MoO2Cl2 adsorbed on a full inhibitor layer of tris(dimethylamino)(methyl)silane (bound by SiMe(NMe2)3 + H* → SiC5H15N2* + C2H7N; 1.4 per nm²), less one molecule per cell, on amorphous SiO2 with 4.1 OH/nm² (1.45 nm² surface unit cell) was studied in r²SCAN+rVV10 (remark: one patch of a glass that a learned potential made; the slab has a lower form), where its minimum Cl(molecule)–H(surface) distance equals 2.33 Å, its minimum Mo(molecule)–O(surface) distance equals 2.41 Å, its height of the precursor's Mo relative to the undisturbed layer's topmost non-H atom equals -1.5 Å and its net charge of the adsorbed molecule by Bader charge analysis equals -0.05 e.